According to LDA on r2SCAN+rVV10 geometries, an m-HfO$_2$ (111) slab in vacuum (P21/c, 2 cation layers) (in-plane lattice constants optimized, areas taken before relaxation, unpassivated) (remark: not checked against measurements; the film left that phase as it relaxed, and what it became depends on the search) has a surface excess energy per unit area relative to the parent crystal, averaged over both sides of 1.028 J m⁻², a total energy relative to the bulk m-phase (P21/c) of 779.8 meV per cation and a magnitude of the vacuum-level offset between the two faces of 0.00 eV.